Simulation summary

crystal  symmetry  method  theoretical blueshift of the absorption onset from the bandgap [eV]  threshold energy for direct absorption of 10 per micrometer [eV]  direct optical absorption coefficient α at λ = 589 nm [per μm]  ideal solar cell efficiency η (thickness L = 0.5 μm, direct absorption) [%]
CsMoH2Br8  P-1, No. 2  r²SCAN+U+rVV10 shifted to the HSE06 gap  0.08  1.33  19  30.2